Simulation summary

When P on N's site next to P on N's site in wurtzite GaN (space group P63mc) (charge 0, Cs symmetry, local vibrational mode: the 2nd highest of 4, in a phonon gap) is calculated with DFT (r2SCAN), the share of the mode's kinetic energy (on the defect's P) is 0.52, the share of the mode's kinetic energy (on a nearby P) is 0.23, the share of the mode's kinetic energy (on a Ga 2.19 Å from the defect's P) is 0.12, the share of the mode's kinetic energy (on a Ga 2.21 Å from the defect's P) is 0.05, the share of the mode's kinetic energy (on a nearby Ga) is 0.04 and the angle of the motion from the c axis (for the defect's P) is 44 degrees.

We ran DFT (r2SCAN) on a substitutional Al atom next to a substitutional N atom in Ge (germanium) (at the measured lattice, charge 0, C3v symmetry, local vibrational mode: the 4th highest of 4) and found that its share of the mode's kinetic energy (on the defect's Al) is 0.51, its share of the mode's kinetic energy (on the defect's N) is 0.09, its share of the mode's kinetic energy (on a Ge 2.52 Å from the defect's Al, the highest in share of 3 such) is 0.06, its share of the mode's kinetic energy (on a Ge 2.52 Å from the defect's Al, the 2nd highest in share of 3 such) is 0.06, its share of the mode's kinetic energy (on a Ge 2.52 Å from the defect's Al, the 3rd highest in share of 3 such) is 0.06 and its share of the mode's kinetic energy (on a Ge 2.13 Å from the defect's N, the highest in share of 3 such) is 0.04.

We ran DFT (r2SCAN) on P on In's site next to interstitial H in zinc-blende InP (space group F-43m) (charge +1, C3v symmetry, local vibrational mode: the 9th highest of 9 found about its light atoms, 2-fold degenerate, in a phonon gap) (remark: further local modes may be missing) and found that its share of the mode's kinetic energy (on the defect's P) is 0.22, its share of the mode's kinetic energy (on a P 2.27 Å from the defect's P, the highest in share of 3 such) is 0.09, its share of the mode's kinetic energy (on a P 2.27 Å from the defect's P, the 2nd highest in share of 3 such) is 0.09, its share of the mode's kinetic energy (on a P 2.27 Å from the defect's P, the 3rd highest in share of 3 such) is 0.09, its share of the mode's kinetic energy (on a nearby In, the highest in share of 4 such) is 0.04 and its share of the mode's kinetic energy (on a nearby In, the 2nd highest in share of 4 such) is 0.04.

We ran DFT (r2SCAN) on B on Si's site next to C on Si's site in 4H-SiC (space group P63mc) (4H polytype, charge 0, C1 symmetry, local vibrational mode: the 3rd highest of 5 found about its light atoms, mostly of atoms other than the defect's C and B, in a phonon gap) (remark: further local modes may be missing) and found that its share of the mode's kinetic energy (on a C 1.64 Å from the defect's B, the higher in share of 2 such) is 0.35, its share of the mode's kinetic energy (on a C 1.64 Å from the defect's B, the lower in share of 2 such) is 0.12, its share of the mode's kinetic energy (on a nearby C) is 0.06, its share of the mode's kinetic energy (on a C 1.65 Å from the defect's B) is 0.04, its share of the mode's kinetic energy (on the defect's B) is 0.04 and its share of the mode's kinetic energy (on a C 1.68 Å from the defect's C) is 0.03.